Computed values

## Si(100)-(2×1), with one H on each dimer atom, band of the wag of CH2 bonded to two C (one mode per cell) at the reacting site after the step Si-H* + Si(nPr)Cl3 → Si-Si(nPr)Cl2* + HCl, 1.2 nm² cell
r2SCAN+rVV10 results
remark: the product may have lower forms
harmonic wavenumber: 1351 cm-1